Calculated properties

crystal & symmetry & system & theory & remark & result & expt. \\
\hline
Fe4RbKSe4 & P4/mmm & 1 + 1 superlattice & HSE06 & - & computed electronic band gap 0.00 eV & - \\
Fe2NiGa & F-43m & - & PBEsol & - & E$_{f}$ -0.19 eV atom⁻¹ & - \\
hexagonal Sc$_{2}$Co$_{3}$Ir$_{3}$B$_{4}$ & P6/mmm & 2:2 superlattice & PBEsol & - & E$_{f}$ -0.55 eV atom⁻¹ & - \\
CaYSe2 & P4/mmm & - & MACE-MPA-0 (machine-learned potential) & - & B$_{0}$ 62 GPa & - \\
orthorhombic WPt$_{2}$Co & Ama2 & - & r2SCAN+rVV10 & doubtful: it includes the strain energy of another functional's geometry & E$_{f}$ -0.12 eV atom⁻¹ & - \\
Ba4SbBiO & I4mm & - & MACE-MPA-0 (machine-learned potential) & - & Voigt–Reuss–Hill shear modulus 15.72 GPa; E$_{VRH}$ 39.46 GPa; elastic constant C$_{11}$ 51.54 GPa; elastic constant C$_{12}$ 19.23 GPa; elastic constant C$_{13}$ 13.42 GPa; elastic constant C$_{33}$ 47.47 GPa & - \\
trigonal ordered Mg$_{0.5}$Zn$_{0.5}$O & P3m1 & 1:1 superlattice & PET-OMat-S+D3(BJ) (machine-learned potential) & - & V/N 12.0 Å3/atom & - \\
tetragonal BaSr$_{3}$In$_{4}$As$_{2}$P$_{2}$ & I4mm & 1:1 superlattice & r2SCAN & - & ρ$_{calc}$ 4.782 g/cm3; nearest-neighbor distance averaged over all atoms 2.716 Å; a-axis lattice constant 6.295 Å; c-axis length 18.77 Å; mean P NN distance 2.466 Å; mean As NN distance 2.541 Å & - \\
orthorhombic CrFeIr$_{2}$ & Pmm2 & 1:1 superlattice & SevenNet-0 (machine-learned potential) & - & θ$_{D}$ from elastic constants 289.0 K & - \\
orthorhombic TiCoCu & Cmcm & - & SevenNet-0 (machine-learned potential) & doubtful: it relaxed to a cell whose proportions differ from the given one's by over 8% & V/N 12.6 Å3/atom & - \\
RuSi2 & P4/mmm & - & SCAN & - & computed electronic band gap 0.00 eV & - \\
cubic LiIr$_{2}$Si & Fm-3m & - & rMS-RPBEl & - & density of states N(E) averaged over approximately E$_{F}$ ± 0.4 eV 0.321 states/eV per atom & - \\
trigonal Li$_{2}$TaNbO$_{4}$ & P-3m1 & 2:2 superlattice & HSE06 & - & E$_{f}$ -2.52 eV atom⁻¹ & - \\
Ti2Co3Ir3 & R-3m & 1 + 1 superlattice & PBEsol & - & V/N 12.8 Å3/atom & - \\
trigonal Y$_{2}$InGaC$_{2}$O$_{2}$ & P3m1 & 2:2 superlattice & MACE-MPA-0 (machine-learned potential) & - & V/N 15.2 Å3/atom & - \\
rhombohedral PbSnTe$_{2}$ & R3m & - & r2SCAN & - & V/N 35.3 Å3/atom & - \\
ZrSnSi2O8 & I-4 & 1 + 1 superlattice & r2SCAN & - & effective mass of electrons 0.52 m_0 & - \\
CaTlSCl & - & 2D slab, parallel-stacked bilayer, Tl on top of Cl & r2SCAN+rVV10 & - & a-axis lattice constant 4.031 Å; nearest-neighbor distance averaged over all atoms 2.804 Å; vertical distance between the top and bottom atoms 13.54 Å; centre-to-centre interlayer spacing 8.726 Å & - \\
orthorhombic Hf$_{2}$Ni$_{8}$AgHg & Pmn2$_{1}$ & 2:2 superlattice & PET-OMat-S (machine-learned potential) & - & B$_{0}$ 175 GPa & - \\
tetragonal Y$_{3}$ZrIr$_{2}$Rh$_{2}$ & P4/mmm & 4:4 superlattice & PBEsol & - & V/N 18.9 Å3/atom & - \\
In2O3 & P-3m1 & - & r2SCAN & - & E$_{f}$ -1.71 eV atom⁻¹ & In2O3 (cubic, Ia-3): formation enthalpy -925.79 kJ/mol, or -1.919 eV/atom (298.15 K) \\
AlAg & P-3m1 & 2 + 2 superlattice & rSCAN & - & density of states N(E) averaged over approximately E$_{F}$ ± 0.4 eV 0.268 states/eV per atom & - \\
tetragonal Lu$_{6}$InPbC$_{2}$ & P4/mmm & 2:2 superlattice & PBEsol & - & density of states N(E) averaged over approximately E$_{F}$ ± 0.4 eV 0.288 states/eV per atom & - \\
orthorhombic MoNi$_{3}$Cu$_{2}$Pd$_{2}$ & Pmm2 & 1:1 superlattice & AM05 & - & density of states N(E) averaged over approximately E$_{F}$ ± 0.4 eV 1.075 states/eV per atom & - \\
trigonal Ca$_{2}$VO$_{3}$ & P-3m1 & - & r2SCAN & not the ground state & effective mass of electrons 0.59 m_0 & - \\
cubic PtIn$_{2}$ & Fm-3m & - & SevenNet-l3i5 (machine-learned potential) & - & E$_{f}$ -0.49 eV atom⁻¹ & - \\
monoclinic Cs$_{2}$AuCuTe$_{2}$ & C2/m & - & PET-OMat-S+D3(BJ) (machine-learned potential) & - & E$_{f}$ -0.56 eV atom⁻¹ & - \\
orthorhombic CsRbCaMgSb$_{2}$ & Pmm2 & 1:1 superlattice & PET-OMat-S (machine-learned potential) & - & V/N 39.5 Å3/atom & - \\
Sn3Se & Pmm2 & - & rMS-RPBEl & - & computed electronic band gap 0.00 eV & - \\
orthorhombic FeCo$_{4}$Pt & Amm2 & - & GAM & - & density of states N(E) averaged over approximately E$_{F}$ ± 0.4 eV 1.031 states/eV per atom; spin polarization near the Fermi level -73.52 %; largest local magnetic moment (spin contribution) 2.873 Bohr magnetons & - \\
monoclinic CaZnP & C2/m & - & PBEsol & - & energy at which optical absorption first reaches 10 per micrometre 1.735 eV; reflectance (589 nm) 45.10 %; refractive index at 589 nm 4.764; imaginary refractive index (589 nm) 1.220; refractive index at 193 nm 1.177; imaginary refractive index (193 nm) 1.853 & - \\
LaYTa2O8 & Cm & 1 + 1 superlattice & SevenNet-l3i5 (machine-learned potential) & - & θ$_{D}$ from elastic constants 400.2 K & - \\